{"compound": "hexagonal CsSmTe2", "space_group": "P6_3/mmc", "method": "DFT-HSE06", "remark": "4f levels left out", "calculated electronic band gap [eV]": 1.93}
{"compound": "(112)-oriented orthorhombic YSc2Te surface", "space_group": "Cmcm", "method": "r²SCAN+rVV10", "work function Φ [eV]": 3.35}
{"compound": "(110)-oriented tetragonal Ca3MgSe4 surface", "space_group": "P4/mmm", "method": "DD-RSH-CAM, as a correction to r²SCAN+rVV10", "ionization energy (IE) calculated with the DD-RSH-CAM hybrid functional [eV]": 5.46, "EA (DD-RSH-CAM) [eV]": 1.93}
{"compound": "monoclinic ZnN4H8Cl2", "space_group": "C2/m", "method": "r²SCAN+rVV10", "magnetic moment [Bohr magnetons per atom]": 0.00}